| Crystal | Space group | System | Theory | Remark | Result | expt. |
|---|---|---|---|---|---|---|
| arsenic selenide | P2₁/c | - | HSE06+D3 | - | computed band gap 1.69 eV | optical gap = 2.0 eV (monoclinic, single crystal, 10 K, direct-transition fit to absorption edge) |
| Cs12Pb11HgBr24Cl12 | C2/m | - | HSEsol | - | density 4.95 g/cm³; energy above competing phases 12 meV/atom | - |
| yttrium hexaboride | Pm-3m | - | r2SCAN+rVV10 | - | formation energy -0.47 eV per atom | - |
| GaZnBa₂ | P2₁/m | - | revTPSS | - | formation energy -0.25 eV per atom | - |
| In2SbAs | P-4m2 | C on As's site | a hydrogen-like model (on r2SCAN+rVV10's band mass) | a hydrogen-like estimate | defect's acceptor level, above the valence-band top 0.04 eV; defect's deepest level, from the nearer band edge 0.04 eV | - |
| (111) InTi₃N surface | Pm-3m | - | r2SCAN+rVV10 | - | surface energy 2.12 J/m² | - |
| VTa₈Zr₇C₁₆ | P-1 | - | r²SCAN | - | bulk modulus 276 GPa | - |
| spinel ZnGa2O4 | Fd-3m | - | HSE06 | or more | least vertical distance from the electrons' band to the next, near its edge, in HSE06 3 eV | - |
| GaTa₂C MAX phase | - | - | r2SCAN+rVV10 | - | magnetic moment 0.00 μB per atom | - |
| Fe4Ni5Zn | Pmmm | (111) surface | r²SCAN | - | surface energy 2.30 J/m² | - |
| (111) SnZnCu₂Te₂Se₂ surface | P1 | - | r²SCAN | may be polar | surface energy 0.43 J/m² | - |
| Mg₃PON₃ | Pmn2₁ | - | r2SCAN+rVV10 | - | volume 11.1 Å³ per atom | - |
| TaMg₂N₃ | Cmc2₁ | - | derived from HSE06, and from the study of self-trapping (r2SCAN, with the carrier's self-interaction removed), with any spin-orbit correction | - | computed band gap, with any spin-orbit shift, less the depth of the self-trapped hole's level 3.60 eV | - |
| LiTb16P15 | Im-3m | - | r²SCAN | - | formation energy -1.73 eV per atom | - |
| ZrPtGa | Pnma | (101) surface | r²SCAN | - | work function 4.42 eV | - |
| (310) PdSr₄Ba₁₁O₁₆ surface | I4/mmm | - | PBEsol | perhaps lowered by a distortion | surface energy 0.44 J/m² | - |